Computed values

## Ca2Pd6BAs (Pmmn, No. 59)
DFT (r2SCAN) results
unscreened plasma energy of free electrons: 3.11 eV
least unscreened plasma energy over polarisations: 2.66 eV
lowest plasmon: 10.81 eV
plasmonic quality −ε1/ε2 at 633 nm: 0.21
sunlight absorbed by an opaque piece: 44 %
daylight through a 10 nm film: 37 %

## Sr2ZnGa2 (C2/m, No. 12)
DFT (r2SCAN) results
mean Bader charge (Sr): 1.29 e
mean Bader charge (Zn): -0.50 e
mean Bader charge (Ga): -1.04 e